formula & symmetry & method & result \\
\hline
CsLaTe2 & P63/mmc & DFT-PBEsol & atomic volume 42 Å^3/atom \\
Mg4AuCu & I422 & DFT (LDA) & density of states within about 0.2 eV of the Fermi energy 0.357 states/eV per atom \\